With r2SCAN with HSE06 band edges, we obtain for a F-on-O substitution (FO) in rhombohedral CoBO3 [R-3c, no. 167] a (+1/0) CTL above the VBM of 1.64 eV and a donor ionization energy (+1/0) of 1.63 eV.
Calculations on an interstitial H atom (H_i) in gamma-TaON with r2SCAN with HSE06 band edges yield a (+1/−1) CTL above the VBM of 3.05 eV and a (+1/−1) CTL below the CBM of 0.33 eV.